Computed values

When a neutral scandium vacancy (site 2 of 3) in tetragonal Cu4Sc3Y in P4/mmm, #123 (calculated in a cell of 32 atoms) is calculated with DFT-HSE06, the density of states within about 0.4 eV of the Fermi energy is 0.581 states/eV per atom. When the (110) tetragonal In4Pd5Hf surface in P4/mmm, #123 (thickness t = 9.4 Å) is calculated with DFT-r2SCAN (remark: doubtful), the density of states within about 0.2 eV of the Fermi energy is 0.390 states/eV per atom. When tetragonal WMnCu6Se8 in P-4m2, #115 is calculated with PBEsol+DMFT, the long-time d-shell moment in the paramagnet (maximum over sites) is 3.747 μB and the maximum short-time (τ = 0) d-shell moment is 3.944 μB. We ran DFT-PBEsol on cobalt incorporated on the nickel sublattice (site 2 of 6) in trigonal In5Cu2Au2Ni6 in P3m1, #156 (sublattice concentration 1/18) and found that its density of states within about 0.4 eV of the Fermi energy is 0.623 states/eV per atom, its spin polarization near the Fermi level is -7.97 %, its total spin magnetic moment of the cell is 1.081 μB and its maximum spin magnetic moment on a single atom is 1.087 μB. We ran DFT-r2SCAN on orthorhombic RhBa3 in Cmcm, #63 and found that its unit-cell edge length a is 4.309 Å, its length of lattice vector b is 14.90 Å, its lattice constant c is 10.95 Å, its density ρ is 4.866 g/cm³, its average nearest-neighbor distance is 3.124 Å and its separation of the closest pair of atoms is 2.997 Å. We ran TASK on a sheet of P in P-3m1 (3 layers) and found that its electron affinity (EA) is 4.25 eV. When a neutral Mo vacancy in CsFeMo2O8 in P-3 (36-atom cell) is calculated with r2SCAN+rVV10 (remark: not the ground state), the total spin magnetic moment of the cell is 15 μB and the maximum spin magnetic moment on a single atom is 4.032 μB. We ran DFT-PBEsol on the (11-20) trigonal MnLiKCl6 surface in P312, #149 (thickness t = 9.3 Å) and found that its maximum spin magnetic moment on a single atom is 2.761 μB. We ran DFT-r2SCAN on Na3GaF6 in R-3 and found that its unit-cell edge length a is 5.624 Å and its lattice constant c is 13.66 Å. We ran DFT-PBEsol on cubic NiCo7 in Fm-3m, #225 and found that its density of states within about 0.4 eV of the Fermi energy is 1.125 states/eV per atom, its spin polarization near the Fermi level is -62.89 %, its maximum spin magnetic moment on a single atom is 1.622 μB and its ΔE_mix vs. Fm-3m Ni and Fm-3m Co is -2.770 meV per atom. When chromium incorporated on the molybdenum sublattice (15-fold site) in orthorhombic Ni3Mo4 in Cmmm, #65 (sublattice concentration 1/16) is calculated with DFT-PBEsol, the spin polarization near the Fermi level is -0.21 %, the total spin magnetic moment of the cell is 1.919 μB and the maximum spin magnetic moment on a single atom is 1.737 μB. We ran DFT-HSE06 on orthorhombic InSc2F7 in Cmmm, #65 and found that its theoretical max. energy gap near EF is 4.947 eV and its theoretical E_LUMO − E_HOMO is 4.947 eV. When monoclinic ordered In0.375Ga0.625Se0.5S0.5 in Pm, #6 is calculated with rVV10, the average electron effective mass is 0.10 m₀. When a neutral titanium vacancy in tetragonal AuTiZr2 in P4/mmm, #123 (calculated in a cell of 32 atoms) is calculated with DFT-PBEsol, the density of states within about 0.4 eV of the Fermi energy is 0.946 states/eV per atom. When tetragonal uranium oxide selenide (UOSe) in P4/nmm, #129 is calculated with DFT-PBEsol (remark: doubtful), the density of states within about 0.2 eV of the Fermi energy is 2.232 states/eV per atom and the spin polarization near the Fermi level is 97.06 %. We ran DFT-HSE06 on cadmium incorporated on the gold sublattice in triclinic AuSb2S2 in P-1, #2 (sublattice concentration 1/6) (remark: doubtful: it includes the strain energy of another functional's geometry) and found that its substitutional energy is 0.24 eV.